{"formula": "a-SiO2 (4.1 OH/nm²)", "case": "band of the Si-O stretch of O bonded to Ru and Si (the higher in wavenumber of 2 such; one mode per cell) at the reacting site after the step O-H* + O-Ru(C5H5)* → (O)2Ru* + CpH (earlier: RuCp2 binds at O-H and loses Cp as CpH), 1.5 nm² cell", "xc": "r²SCAN+rVV10", "remark": "one small patch, and a learned potential made the glass; the product may have lower forms", "d_avg of the bonds involved in the stretching mode [Å]": 1.603, "longitudinal Cartesian force constant between the bonded atoms [eV/Å²]": 28.8, "contribution of the assigned motion to the band [%]": 69}
{"formula": "(2×1) reconstruction of clean Si(001)", "case": "band of the Ge-H stretch of GeH3 bonded to Si (the lower in wavenumber of 2 such; one mode per cell) at the reacting site after the step GeH4(g) → GeH3* + H* (at the two atoms of one dimer (bare Si and bare Sn)), 2.4 nm² cell", "xc": "GGA-PBEsol", "remark": "the product may have lower forms", "d_avg of the bonds involved in the stretching mode [Å]": 1.543}